According to RPBE on rescaled PBEsol geometries, adsorbed atomic B on the (110) surface of Mo [Im-3m] (unreconstructed, with the step along [1-11], on the vicinal (5 4 -1) surface with terraces 11.5 Å wide, one B per 8.1 Å of step) (remark: the same calculation in r2SCAN+rVV10 missed its lab check) has a step-edge binding energy E_b (most favourable terrace site to most favourable step site, positive for attraction to the step) of 0.39 eV, a ΔE_step per unit step length (B, terrace → step) of -47 meV/Å, a base-10 logarithm of the occupation of the most favourable step site relative to the most favourable terrace site (dilute Boltzmann approximation, 25 °C) of 6.5, a base-10 logarithm of the occupation of the most favourable step site relative to the most favourable terrace site (dilute Boltzmann approximation, 200 °C) of 4.1 and a base-10 logarithm of the occupation of the most favourable step site relative to the most favourable terrace site (dilute Boltzmann approximation, 400 °C) of 2.9. At the PBEsol level, the Mo impurity on the (110) surface of W (tungsten) [Im-3m] (unreconstructed, with the step along [1-11], on the vicinal (5 4 -1) surface with terraces 11.6 Å wide, one Mo per 8.2 Å of step) (remark: the same calculation in r2SCAN+rVV10 missed its lab check) shows a step-edge binding energy E_b (most favourable terrace site to most favourable step site, positive for attraction to the step) of 0.15 eV, a ΔE_step per unit step length (Mo, terrace → step) of -18 meV/Å, a base-10 logarithm of the occupation of the most favourable step site relative to the most favourable terrace site (dilute Boltzmann approximation, 25 °C) of 2.5, a base-10 logarithm of the occupation of the most favourable step site relative to the most favourable terrace site (dilute Boltzmann approximation, 200 °C) of 1.6 and a base-10 logarithm of the occupation of the most favourable step site relative to the most favourable terrace site (dilute Boltzmann approximation, 400 °C) of 1.1. At the RPBE on rescaled PBEsol geometries level, the Cu impurity on the (111) surface of Al (aluminum) [Fm-3m] (unreconstructed, with the B step (close-packed, with a triangular microfacet), on the vicinal (332) surface with terraces 13.1 Å wide, one Cu per 8.5 Å of step) (remark: the same calculation in r2SCAN+rVV10 missed its lab check) shows a step-edge binding energy E_b (most favourable terrace site to most favourable step site, positive for attraction to the step) of 0.18 eV, a ΔE_step per unit step length (Cu, terrace → step) of -21 meV/Å, a base-10 logarithm of the occupation of the most favourable step site relative to the most favourable terrace site (dilute Boltzmann approximation, 25 °C) of 3.1, a base-10 logarithm of the occupation of the most favourable step site relative to the most favourable terrace site (dilute Boltzmann approximation, 200 °C) of 1.9 and a base-10 logarithm of the occupation of the most favourable step site relative to the most favourable terrace site (dilute Boltzmann approximation, 400 °C) of 1.4. At the RPBE on rescaled PBEsol geometries level, the Mn impurity on the (0001) surface of Ru (ruthenium metal) [P6₃/mmc] (unreconstructed, with the B step (close-packed, with a triangular microfacet), on the vicinal (01-19) surface with terraces 10.5 Å wide on average, between A and B steps in turn, one Mn per 8.1 Å of step) (remark: the same calculation in r2SCAN+rVV10 missed its lab check; a single point with large forces left, so relaxing it would change the energy) shows a step-edge binding energy E_b (most favourable terrace site to most favourable step site, positive for attraction to the step) of 0.12 eV, a ΔE_step per unit step length (Mn, terrace → step) of -15 meV/Å, a base-10 logarithm of the occupation of the most favourable step site relative to the most favourable terrace site (dilute Boltzmann approximation, 25 °C) of 2.1, a base-10 logarithm of the occupation of the most favourable step site relative to the most favourable terrace site (dilute Boltzmann approximation, 200 °C) of 1.3 and a base-10 logarithm of the occupation of the most favourable step site relative to the most favourable terrace site (dilute Boltzmann approximation, 400 °C) of 0.9.